Task: estimate the GGA-PBEsol result for Hg4SeTe2S [Pm] (62% unlike-species pairs, Pm ordering).
Answer: cell parameter a 6.254 angstrom, lattice parameter b 4.437 angstrom, unit-cell edge length c 8.892 angstrom, density 7.865 g cm⁻³ and ⟨d_NN⟩ 2.659 angstrom

Task: estimate the PW91 result for NiAgCuAl [F-43m].
Answer: mean atomic volume 13.8 Å^3/atom

Task: estimate the HSE result for a 2D sheet of HfSeTe (biaxial in-plane strain ε = +3.6%).
Answer: ionisation energy 5.46 eV

Task: estimate the DFT-LDA result for Be2TiScSi2 [P-3m1] (at a pressure of 4 GPa).
Answer: N(E) within ~0.2 eV of E_F 0.364 states/eV per atom

Q: What does r²SCAN give for TaNbN2 [P3m1]?
A: The mean atomic volume is 13.0 Å^3/atom.

Task: estimate the MACE-MPA-0 (machine-learned potential) result for NiAl7 [C2/m] (remark: without LO-TO splitting).
Answer: ω_max(Γ) 323 cm^-1

Q: What does revPBE give for a 2D sheet of WMoS4 (uniaxial strain of +1% parallel to the shortest primitive vector)?
A: The electron affinity is 3.98 eV.

Q: What does PET-OMat-S (machine-learned potential) give for Ti3MoSi4 [Pm]?
A: The arithmetic mean of the Voigt and Reuss shear moduli is 93.22 GPa and the Hill-averaged Young's modulus is 233.8 GPa.